{"compound": "the gas-phase ligand exchange BBr3 + AlI3 → BBr2I + AlBrI2", "method": "ωB97X-D3(BJ)", "internuclear separation of the reacting B–Br bond in the first reactant [Å]": 1.89, "first-reactant Mayer bond order for the B–Br bond that undergoes reaction": 1.38, "B partial charge in the first reactant (Hirshfeld scheme) [e]": 0.09, "internuclear distance of the reacting Al–I bond in the second reactant [Å]": 2.43, "Al-I Mayer BO (reacting bond, reactant 2)": 1.29, "Al Hirshfeld charge (reactant 2) [e]": 0.35}
{"compound": "BBr(CH3)2 + Al(CH3)3 → B(CH3)3 + Al(CH3)2Br (gas-phase ligand exchange)", "method": "ωB97X-D3(BJ)", "internuclear separation of the reacting B–Br bond in the first reactant [Å]": 1.94, "first-reactant Mayer bond order for the B–Br bond that undergoes reaction": 1.27, "B partial charge in the first reactant (Hirshfeld scheme) [e]": 0.18, "internuclear distance of the reacting Al–C bond in the second reactant [Å]": 1.96, "Al-C Mayer BO (reacting bond, reactant 2)": 1.05, "Al Hirshfeld charge (reactant 2) [e]": 0.59}